DFT results

crystal	space group	method	hole self-trapping energy [eV]	single-particle level of the hole polaron measured from the VBM [eV]
RbLiO	#62	r²SCAN	0.66	1.60
K<sub>4</sub>Mg<sub>3</sub>AlTe<sub>4</sub>SCl<sub>3</sub>	#1	r²SCAN	0.88	1.43